First-principles data

Within r²SCAN, PtAc<sub>2</sub>O<sub>4</sub> (Cmce, No. 64) is found to have an enthalpy of formation of -2.7 eV per atom.